## ordered W0.25Mo0.75S2, sheet
PBE results
remark: doubtful
hole eff. mass (directional harmonic avg.): 2.796 m₀

## ScPb2TaO6 (space group Amm2), +4.5% biaxial strain in the (100) plane, other dimensions held
PBE results
hole eff. mass (directional harmonic avg.): 0.747 m₀
energy relative to the unstrained structure: 26.88 meV atom⁻¹
mean in-plane stress (negative in compression): 5.931 GPa